First-principles data

## CaCdF₄ in P4/mmm, (100) in-plane biaxial strain of -1.6%
DFT-LDA results
remark: doubtful; without LO-TO splitting
top optical phonon: 420 cm⁻¹

## SnSSe in P2/m, +1% uniaxial deformation along [001]
PBE+D3(BJ) results
remark: doubtful
static permittivity: 18.6

## CdSn₃O₄ in Pmm2, at a pressure of 6 GPa
r²SCAN+D3(BJ) results
lattice constant a: 3.653 Å
lattice constant b: 7.609 Å
lattice constant c: 4.363 Å
density: 7.291 g/cm³
mean distance to the nearest neighbour: 2.145 Å
shortest distance from Cd to its first shell of neighbours: 2.223 Å

## WAu in Pm-3m
GGA-PBE results
remark: without LO-TO splitting
top optical phonon: 98 cm⁻¹

## PtPdSe₂S₂ in P2₁/c, +1.6% biaxial strain in (001), no Poisson relaxation
GGA-PBE results
remark: doubtful: it relaxed to a cell whose proportions differ from the given one's by over 8%
hole mass (harmonic mean over directions): 1.246 m_e
energy relative to the unstrained cell: 3.448 meV/atom
mean in-plane stress, positive in tension: 1.395 GPa

## La₃MnBr₃ in Pm3̄m
PET-OMat-S (machine-learned potential) results
remark: not the ground state
volume: 31.9 Å³ per atom

## LuBiTi2O6 in P4/mmm
DFT-LDA results
density of states within about 0.2 eV of the Fermi level: 0.591 states/eV per atom

## KTi2TaO6 in P4mm, at 10 GPa
GGA-PBE results
remark: not the ground state
net moment: 0.15 μB per atom

## Ga₂NP in Amm2
DFT-LDA results
density of states within about 0.4 eV of the Fermi level: 0.061 states/eV per atom

## ordered CdSn₀.₅Ge₀.₅As₂ in I4̄
r²SCAN results
volume: 26.8 Å³ per atom

## ordered Ga₀.₅Al₀.₅N in P3m1, +1.5% biaxial strain in (112̄0), no Poisson relaxation
PET-OMat-S (machine-learned potential) results
energy relative to the unstrained cell: 6.670 meV/atom
mean in-plane stress, positive in tension: 6.219 GPa

## ordered InP₀.₅As₀.₅ in P4̄m2, (110) in-plane biaxial strain of +1.6%
PET-MAD-S 1.6+D3(BJ) (machine-learned potential) results
remark: without LO-TO splitting
top optical phonon: 294 cm⁻¹